First-principles data

[rev-vdW-DF2] PtCl(CO)* → PtCl* + CO* reaction on silicon-terminated PtSi(011) (axes b < a < c): Pt-C separation at the saddle point for the dissociating bond = 2.60 angstrom, abs(ν_imag) at the TS, rigid slab = 53 cm⁻¹, net Bader charge of the adsorbate at the transition state = -1.31 e, ZPE(TS) − ZPE(reactant state) = -0.03 eV